Simulation summary

| Crystal | Functional | Shortest bond from adsorbate I to surface Co [Å] | Cl-Si bond length within the adsorbate [Å] | Longest Si-I bond length within the adsorbate [Å] |
|---|---|---|---|---|
| SiClI3 on the Co/Si-terminated (110) surface of CoSi2 | rev-vdW-DF2 | 2.66 | 2.06 | 2.53 |